1. HfSe2, sheet, -0.8% biaxial strain in its plane: DFT-PBEsol E_vac − E_CBM 5.05 eV
2. hafnium disulphide, two-dimensional (2D) nanosheet: HSE06@PBE E_vac − E_CBM 4.74 eV
3. In2 S1 Se1, two-dimensional (2D) nanosheet: PBE0@PBE (remark: doubtful) E_vac − E_CBM 4.20 eV
4. indium(II) telluride, two-dimensional (2D) nanosheet, +1% biaxial strain in its plane: DFT-PBE E_vac − E_CBM 4.19 eV
5. tungsten telluride, two-dimensional (2D) nanosheet, -1.5% uniaxial strain along a shortest lattice vector: DFT-PBE E_vac − E_CBM 3.53 eV
6. germanium monoselenide, two-dimensional (2D) nanosheet, +3% biaxial strain in its plane: DFT (r2SCAN) E_vac − E_CBM 3.60 eV
7. Tl4O3, sheet, +2% biaxial strain in its plane: DFT (LDA) E_vac − E_CBM 3.94 eV
8. S4 Sb1 Sc1 Sn1, two-dimensional (2D) nanosheet: DFT-PBEsol (remark: doubtful) E_vac − E_CBM 4.30 eV
9. Ge1 S2 Sb2 Te2, two-dimensional (2D) nanosheet, +1.6% biaxial strain in its plane: DFT (LDA) (remark: doubtful) E_vac − E_CBM 5.86 eV
10. Ga1 Sb1 Se3, two-dimensional (2D) nanosheet: MS2 (remark: doubtful) E_vac − E_CBM 4.44 eV
11. Mo1 Se1 Te1, two-dimensional (2D) nanosheet, +2.4% biaxial strain in its plane: AM05 (remark: doubtful) E_vac − E_CBM 4.51 eV
12. WMoS4, sheet, -0.75% biaxial strain in its plane: hybrid DFT (HSE06) E_vac − E_CBM 3.88 eV
13. Bi1 Sb1 Te3, two-dimensional (2D) nanosheet, -1% biaxial strain in its plane: DFT-PBE E_vac − E_CBM 4.13 eV
14. Mg1 S2 Sn1, two-dimensional (2D) nanosheet, +4% uniaxial strain along a shortest lattice vector: HSE06@PBE (remark: doubtful) E_vac − E_CBM 4.46 eV
15. WMoS3Se, sheet: DFT (r2SCAN) (remark: doubtful) E_vac − E_CBM 4.29 eV
16. Bi5 Sb1 Te9, two-dimensional (2D) nanosheet: r²SCAN+rVV10 E_vac − E_CBM 4.28 eV